First-principles data

With HISS+SOC, we obtain for the (100) surface of MgAuZn2 (I4/mmm) (10.1 Å film) a calculated bandgap of 0.00 eV.

Calculations on the NZnZr2 (11-20) surface (R-3m, No. 166) (9.8 Å thick film) with HSE06 yield a calculated bandgap of 0.00 eV.

With PBEsol+DMFT, we obtain for F6PdSb (Fm-3m, No. 225) a calculated bandgap of 0.00 eV.

Calculations on CoGa4LaRh2 (R-3m, No. 166) with HISS yield a calculated bandgap of 0.00 eV.